Calculated properties

Formula	System	Theory	Remark	Titanium–hydrogen bond length [Å]	Length of the shortest titanium–titanium bond [Å]	Upper end of the Ti–Ti bond-length range [Å]
bare Ti(0001)	surface Ti atom (bonded to H and 9 Ti; 0.1 Å below the adsorbate-free surface's top heavy atom; one of 2 alike) beside the adsorbed product of the step SiH4 → SiH3* + H*, coverage 0.84 per nm²	r2SCAN+rVV10	the product may have lower forms	1.96	2.74	3.00